Calculated properties

In5HfLu2 (Cmmm, #65) | HSE06 | N(E) within ~0.4 eV of E_F 0.517 states/eV per atom | formation energy referenced to the Cmmm phases of Lu3In5 and Hf3In5 24.24 meV atom⁻¹
Rh2NiGa3 (P4/mmm), Sn substituting for Ga (14-fold site), 1 in 12 | vdW-DF2 | N(E) within ~0.4 eV of E_F 0.467 states/eV per atom
Ba4Pd4Li3AgZn4 (R3m) | r²SCAN | N(E) within ~0.4 eV of E_F 0.496 states/eV per atom | formation energy referenced to the R3m phases of BaPdAgZn and BaPdLiZn -4.751 meV atom⁻¹
CaNi4Si6 (I-42m), Sn substituting for Si (8-fold site), 1 in 18 | r²SCAN | N(E) within ~0.4 eV of E_F 0.337 states/eV per atom
LTO CuLa2O4, Sn-on-Cu substitution (Sn_{Cu}), 1/4 substitution | HSE06 | N(E) within ~0.4 eV of E_F 0.080 states/eV per atom
ScZr6N8 (Fm-3m), neutral N vacancy (6-fold site), 30-atom cell | HSE06 | N(E) within ~0.4 eV of E_F 0.152 states/eV per atom
Ba2Au6ZnGa (R-3m), Al substituting for Ga, 1 in 4 | PBEsol | N(E) within ~0.4 eV of E_F 0.407 states/eV per atom
ZrHfC2 (P-3m1, #164), neutral Zr self-interstitial (Zr_{i}), 36-atom supercell | HISS | N(E) within ~0.4 eV of E_F 0.153 states/eV per atom
InPtZr (F-43m, #216) | r²SCAN (remark: doubtful: the average over energy may be far from the value at the Fermi level itself, and can even change the other way) | N(E) within ~0.4 eV of E_F 1.217 states/eV per atom
TiWMo2Si8 (P4/mmm), Fe substituting for Mo, 1 in 8 | r2SCAN-L | N(E) within ~0.4 eV of E_F 0.248 states/eV per atom
MnYC2 (P63/mmc, #194), P-on-C substitution (P_{C}), 1/16 substitution | HSE06 | N(E) within ~0.4 eV of E_F 0.200 states/eV per atom | spin polarisation of the electronic states near the Fermi level -31.24 % | largest local magnetic moment (spin contribution) 3.679 μB
NbMo2Se4Te2, W substituting for Mo (next to 6 Se) in a sheet, 1 in 6 | PBEsol (remark: doubtful: the cells may differ in a second way, such as a distortion that only some of them made, so their differences needn't come from the stated change) | N(E) within ~0.4 eV of E_F 0.458 states/eV per atom